Within r²SCAN+rVV10, ordered Hg$_{0.125}$Zn$_{0.875}$S (space group #156) is found to have a bulk elastic modulus of 78 GPa.
Within r2SCAN, AlBeGeN$_{3}$ (space group #36) is found to have a bulk elastic modulus of 206 GPa.
Within r2SCAN, Ru5Si4 (space group Pnma) is found to have a bulk elastic modulus of 250 GPa.
Within r2SCAN, Hf$_{2}$LaN$_{3}$ (space group #186) is found to have a bulk elastic modulus of 213 GPa.
In$_{4}$CdAg$_{7}$ (space group #12) was studied in r2SCAN, where its bulk elastic modulus equals 77 GPa.
Bi$_{4}$TeI (space group #164) was studied in r²SCAN+rVV10, where its bulk elastic modulus equals 27 GPa.
WSnNaCs$_{4}$O$_{3}$F$_{9}$ (space group #6) was studied in r2SCAN, where its bulk elastic modulus equals 27 GPa.
Within r2SCAN, Y3Al (space group Cmcm) is found to have a bulk elastic modulus of 48 GPa.
Within r2SCAN, Ni$_{17}$Ti$_{6}$Ge$_{4}$Si$_{3}$ (space group #42) is found to have a bulk elastic modulus of 206 GPa.
Within r²SCAN+U+rVV10, LuWO4 (space group P2/c) is found to have a bulk elastic modulus of 184 GPa.
Within r²SCAN+U+rVV10, Mn$_{2}$GeSi$_{4}$O$_{12}$ (space group #1) is found to have a bulk elastic modulus of 80 GPa.
Within r2SCAN, LuRbCs$_{2}$H$_{6}$ (space group #225) is found to have a bulk elastic modulus of 17 GPa.